Computed values

DD-PBE0 on HSE06 geometries predicts that zirconium replacing aluminum in aluminum nitride (AlN) (charge -1, spin 1, about C3v symmetry, nucleus: Al with 4 N at 1.86 to 1.93 Å, 2.84 Å from the atom with the most spin, mean of 3 alike) has a quadrupole coupling eQVzz/h of ²⁷Al of 1.49 MHz and a net spin on the atom (in its Voronoi cell) of 0.071 electrons.
DD-PBE0 on HSE06 geometries predicts that manganese replacing aluminum in alpha-aluminium oxide (charge 0, spin 2, about C1 symmetry, nucleus: Al with 6 O at 1.85 to 1.97 Å, 2.81 Å from the atom with the most spin) (remark: the sign means little, as η is near 1) has a quadrupole coupling eQVzz/h of ²⁷Al of 1.85 MHz.